Calculated properties

PBEsol+DMFT predicts that Nb2Al in No. 139 has a largest screened d-shell local moment in the paramagnetic phase of 0.138 μB, a largest equal-time local magnetic moment of any d shell of 1.748 μB and a m*/m_band of 1.114.
PBEsol+DMFT gives IrRuCuAl in F-43m a largest screened d-shell local moment in the paramagnetic phase of 0.292 μB, a largest equal-time local magnetic moment of any d shell of 1.493 μB and a m*/m_band of 1.186.